Computed values

Task: estimate the r2SCAN+rVV10 result for AlNbMoO7 (P41, No. 76).
Answer: ΔHf -2.68 eV/atom

Task: estimate the r2SCAN+rVV10 result for AgInPo2 (I-42d, No. 122).
Answer: ΔHf -0.13 eV/atom

Task: estimate the r2SCAN meta-GGA result for InRhTiO5 (P21/c).
Answer: ΔHf -2.02 eV/atom

Q: What does r2SCAN meta-GGA give for InGe3N3 (P21/c, No. 14)?
A: The ΔHf is 0.05 eV/atom.